the reaction CH3O* → HCHO* + H* on Rh(211) was studied in rev-vdW-DF2 (remark: not checked against measurements), where its reaction energy (each species adsorbed separately) equals -0.07 eV. Within r²SCAN+rVV10, the etch step (*O)2SiF2 + COF2(g) → (*O)SiF3 + *OCOF (COF2 breaking the Si-O back bond) on α-quartz SiO2(0001) slab at a geminal hydroxyl coverage of 9.7 OH/nm² (1.44 nm² surface cell) (remark: not checked against measurements; other bonds change too) is found to have a reaction energy (from the separated reactants to the product, at the best site found) of 0.17 eV. The reaction [C8H17S]* + Ru(EtCp)2 → EtCp* + [C8H17S]Ru(EtCp) (Ru(EtCp)2 = bis(ethylcyclopentadienyl)ruthenium) at a full inhibitor layer of 1-octanethiol (bound by OctSH → C8H17S* + ½ H2; 6.1 per nm²), less one molecule per cell, on Cu(111) (clean surface) (1.48 nm² supercell) was studied in optB88-vdW//r²SCAN+rVV10 (remark: not checked against measurements), where its reaction energy (from the separated reactants to the separated products) equals 3.53 eV. Within rev-vdW-DF2, the reaction Mo((CH3)3CN)* → MoN* + CH3C(CH3)CH3* on Mo/N-terminated β-Mo2N(001) (remark: this method puts whole depositions too far uphill; the program warned about an electronic state) is found to have a reaction energy (each species adsorbed separately) of 0.03 eV. the reaction Mo(CH2CHCH2)Cp(CO)2* + O* → Mo(CH2CCH2)Cp(CO)2* + OH* on Mo(111) was studied in RPBE//rev-vdW-DF2 (remark: this method puts whole depositions too far uphill), where its reaction energy (each species adsorbed separately) equals -1.13 eV. Mo(CO)4* → Mo(CO)3* + CO* on Si-terminated tetragonal MoSi2(112) was studied in r²SCAN+rVV10//rev-vdW-DF2 (remark: this method puts whole depositions too far uphill), where its reaction energy (each species adsorbed separately) equals -0.17 eV. CH3NH* → CH3N* + H* on Ir(111) was studied in RPBE//rev-vdW-DF2 (remark: not checked against measurements), where its reaction energy (each species adsorbed separately) equals -0.42 eV. Within RPBE//rev-vdW-DF2, the reaction Al(CH3)3* → Al(CH3)2* + CH3* on Al/Sc-terminated Al3Sc(111) (remark: this method puts whole depositions too far uphill) is found to have a reaction energy (each species adsorbed separately) of -0.28 eV. The reaction Ru(PhEt)(Et-chd) → Ru(PhEt)* + Et-chd* (Ru(PhEt)(Et-chd) = (1-ethyl-1,4-cyclohexadiene)(ethylbenzene)ruthenium) at a full inhibitor layer of trimethoxy(propyl)silane (bound by Si(nPr)(OMe)3 → SiC6H15O3* + ½ H2; 1.9 per nm²), less one molecule per cell, on Ru(0001) (clean surface) (1.57 nm² supercell) was studied in r²SCAN+rVV10 (remark: not checked against measurements), where its reaction energy (from the separated reactants to the adsorbed products) equals -2.64 eV. The reaction iPrOH → C3H7O* + H* (by C-H scission, on the surface's metal atoms; iPrOH = isopropanol) on clean TiN (100) facet (1.16 nm² supercell) was studied in RPBE//r²SCAN+rVV10 (remark: not checked against measurements), where its reaction energy (from the separated reactants to the adsorbed products, with the surface annealed) equals 0.94 eV. Within optB88-vdW//r²SCAN+rVV10, the reaction N-H* + MoCl5 → N-MoCl4* + HCl on a-Si2N2O with NH2, OH and NH surface densities of 1.7, 3.4 and 3.4 nm⁻² (1.18 nm² supercell) (remark: not checked against measurements; its edge-sharing tetrahedra may be unusually reactive; one patch of a glass that a learned potential made; the adsorbed by-product has given its proton to another atom; the slab has a lower form) is found to have a reaction energy (from the separated reactants to the adsorbed products) of -1.32 eV and a desorption energy of the gaseous product of 0.91 eV. The reaction O-[C4H12NSi]* + HfI4 → O-HfI3* + [C4H12NSi]I at a full inhibitor layer of bis(dimethylamino)dimethylsilane (bound by SiMe2(NMe2)2 + H* → SiC4H12N* + C2H7N; 1.7 per nm²) on amorphous HfO2 with 6.7×10¹⁴ OH/cm² (1.19 nm² supercell) was studied in r²SCAN+rVV10 (remark: not checked against measurements; one patch of a glass that a learned potential made), where its reaction energy (from the separated reactants to the adsorbed products) equals -0.31 eV and its reaction energy (from the separated reactants to the separated products) equals -0.03 eV. Within rev-vdW-DF2, the reaction CHOH* → CH* + OH* on Al-terminated θ-CuAl2(001) (remark: not checked against measurements) is found to have a reaction energy (each species adsorbed separately) of -1.66 eV. Within r²SCAN+rVV10, the reaction O-[C5H15N2Si]* + MoO2Cl2 → O-MoO2Cl* + [C5H15N2Si]Cl at a full inhibitor layer of tris(dimethylamino)(methyl)silane (bound by SiMe(NMe2)3 + H* → SiC5H15N2* + C2H7N; 1.8 per nm²), less one molecule per cell, on amorphous Al2O3 with 7.2×10¹⁴ OH/cm² (1.11 nm² supercell) (remark: not checked against measurements; one patch of a glass that a learned potential made; the slab has a lower form) is found to have a reaction energy (from the separated reactants to the adsorbed products) of -0.59 eV and a reaction energy (from the separated reactants to the separated products) of 0.29 eV. Within HSE06-D3(BJ)//r²SCAN+rVV10, the reaction HfCl4 → HfCl3* + Cl* on amorphous Ta2O5 with 4.7×10¹⁴ OH/cm² (1.27 nm² supercell) (remark: not checked against measurements; one patch of a glass that a learned potential made; the slab has a lower form) is found to have a reaction energy (from the separated reactants to the adsorbed products) of -2.33 eV. Within r²SCAN+rVV10, the reaction SiH2Cl* → SiH2* + Cl* (decomposition of an adsorbed fragment; the group's Cl moves to a surface Si atom that is three or more bonds from its site, and its Si atom bonds to a surface Si atom that is two bonds from its site) at the two atoms of one dimer (Si-SiH2Cl and Si-Cl) on otherwise clean 2×1-reconstructed Si(001) under an in-plane strain of +3.0% (2.51 nm² surface cell) (remark: not checked against measurements; a bare dimer is flat rather than buckled in some state; on this stretched face a flat dimer may be lower) is found to have a reaction energy (to the product, at the best site found) of -0.85 eV. Within HSE06-D3(BJ)//r²SCAN+rVV10, the etch step (*N)2Si(OH)2 + H2O(g) → (*N)Si(OH)3 + *NH (H2O breaking the Si-N back bond; once the site has reacted with 1 H2O; the site also has a dative bond to *NH2) on NH2/NH-terminated β-Si3N4(0001) (6.0 and 6.0 nm⁻², respectively) (1.50 nm² surface cell) (remark: not checked against measurements; other bonds change too) is found to have a reaction energy (from the separated reactants to the product) of -1.20 eV and a reaction energy (from the separated reactants to the product, at the best site found) of -1.47 eV. Within RPBE//rev-vdW-DF2, the elementary step Rh(C2H5)Cl2* + H* → RhCl2* + C2H6* on Al/Rh-terminated RhAl(110) (remark: this method puts whole depositions too far uphill) is found to have a reaction energy (each species adsorbed separately) of -0.61 eV. the reaction Me-amd* → CH3NC(CH2)NCH3* + H* on Si-terminated MnP-type RhSi(011) (axes b < a < c) (Me-amd: N,N'-dimethylacetamidinate) was studied in rev-vdW-DF2 (remark: not checked against measurements), where its reaction energy (each species adsorbed separately) equals 0.67 eV. The reaction HfCp(NMe2)3 → C11H22HfN3* + H* (by C-H scission; HfCp(NMe2)3 = (cyclopentadienyl)tris(dimethylamido)hafnium) at a full inhibitor layer of pyrrole (bound by pyrrole → C4H4N* + ½ H2; 4.7 per nm²), less one molecule per cell, on W(110) (clean surface) (1.48 nm² supercell) was studied in rev-vdW-DF2//r²SCAN+rVV10 (remark: not checked against measurements; a product has no bond to the surface, and might desorb), where its reaction energy (from the separated reactants to the adsorbed products) equals -0.22 eV. the cyclo[CCHCHCHCH](a) → cyclo[CCCHCHCH](a) + H(a) step on an Al3Ta(110) slab with Al termination was studied in optB88-vdW//rev-vdW-DF2 (remark: not checked against measurements), where its reaction energy (each species adsorbed separately) equals 0.60 eV. The reaction Ti-O + H2O → Ti-OH + H-O of one molecule with one Ti-O bond in glassy TiO2 (mean of representative bonds, n = 3) was studied in rev-vdW-DF2 on r²SCAN+rVV10 geometries (remark: the same calculation in r2SCAN+rVV10 missed its lab check on reaction energies; a learned potential made the glass; the search is unsure in glasses with a metal; at some sites the attacked bond doesn't fully break), where its reaction energy (from the free gas and the empty glass, negative if favourable) equals 0.64 eV. Within r²SCAN on r²SCAN+rVV10 geometries, the reaction Si-O + NH3 → Si-NH2 + H-O of one molecule with one Si-O bond in phosphosilicate glass with one P to eight Si (modelled as Si32P4O74) (at one 1.6 Å bond picked as typical, with the attacked Si bonded to 4 O, and the leaving O to 2 Si at an angle of 161° to the bond) (remark: the same calculation in r2SCAN+rVV10 missed its lab check on reaction energies; the glass is a bond-switching model; other bonds change too; the attacked bond doesn't fully break) is found to have a reaction energy (from the free gas and the empty glass, negative if favourable) of 0.97 eV. The etch step XeF2(g) → F (on 3 Co) + XeF (on 2 Co) (XeF2 breaking its Xe-F bond) on bare Co(0001) (0.84 nm² cell) was studied in r²SCAN+rVV10 (remark: not checked against measurements), where its reaction energy (from the separated reactants to the product) equals -2.93 eV. Within r²SCAN+rVV10//rev-vdW-DF2, CH3NH2_ad → CH2NH2_ad + H_ad on PtSi (011) (Si-terminated, axes b < a < c) (remark: not checked against measurements) is found to have a reaction energy (each species adsorbed separately) of -0.12 eV. Al(CH3)2ClF(a) → Al(CH3)2F(a) + Cl(a) on the Al-terminated (110) face of Al3Ti was studied in RPBE//rev-vdW-DF2 (remark: this method puts whole depositions too far uphill), where its reaction energy (each species adsorbed separately) equals 0.34 eV. CH2C(C)NCHC* → CHC(C)NCHC* + H* on Ni(111) was studied in RPBE//rev-vdW-DF2 (remark: not checked against measurements), where its reaction energy (each species adsorbed separately) equals 0.17 eV. The reaction Al-N + HF → Al-F + H-N of one molecule with one Al-N bond in glassy AlN (for one 2.09 Å bond chosen for a low-energy transition state, attacked Al bonded to 4 N, leaving N bonded to 4 Al at 107°, 107° and 130° to that bond) was studied in r²SCAN on r²SCAN+rVV10 geometries (remark: the same calculation in r2SCAN+rVV10 missed its lab check on reaction energies; a learned potential made the glass; other bonds change too; the search is unsure in glasses with a metal; the molecule falls apart with no barrier), where its reaction energy (from the free gas and the empty glass, negative if favourable) equals -2.06 eV. Within r²SCAN+rVV10, the etch step (*Ge)2(*GeH)SiH + H2O2(g) → (*Ge)2SiH(OH) + *GeH(OH) (H2O2 breaking the Si-Ge dimer bond) on Si0.5Ge0.5(100)-(2×1) slab with every dimer atom bonded to a single H (reactant-state bonds at one Si centre: r(Si–H) = 1.49 Å, r(Si–Ge) = 2.38/2.39/2.44 Å, cell area = 1.22 nm²) (remark: not checked against measurements; one random arrangement of the alloy) is found to have a reaction energy (from the separated reactants to the product) of -4.66 eV. the bond-breaking step that turns adsorbed SiH3N(CH3)2 into adsorbed SiH2N(CH3)2 plus hydrogen adatom on Ni/Si-terminated NiSi(111) was studied in RPBE//rev-vdW-DF2 (remark: not checked against measurements), where its reaction energy (each species adsorbed separately) equals -1.14 eV. Within r²SCAN+rVV10//rev-vdW-DF2, SiHN(CH3)2* dissociation into N(CH3)2* and SiH* on the Co/Si-terminated CoSi(100) surface (remark: not checked against measurements; the slab's lower magnetic state isn't used) is found to have a reaction energy (each species adsorbed separately) of 0.33 eV. the reaction NiCp(NO)* → Ni(Cp)* + NO* on Ni-terminated δ-Ni2Si(100) (axes b < a < c) was studied in RPBE//rev-vdW-DF2 (remark: this method puts whole depositions too far uphill), where its reaction energy (each species adsorbed separately) equals -0.16 eV.